First-principles data

DFT (PBEsol) run on HgNiO2 (space group R-3m) finished: heat of formation = -0.64 eV/atom
WC run on In4Ga3As3Sb4 (space group Cm) (remark: doubtful: it includes the strain energy of another functional's geometry) finished: heat of formation = -0.13 eV/atom
DFT (PBEsol) run on B6N5As (space group Cm) finished: heat of formation = -0.65 eV/atom
DFT (PBE) run on Sm3MnAlS7 (space group P6_3) finished: heat of formation = -1.93 eV/atom